Simulation summary

Calculations on Cd$_{7}$ZnTe$_{8}$ (P3m1) with PBEsol yield an elastic Debye temperature of 163.1 K.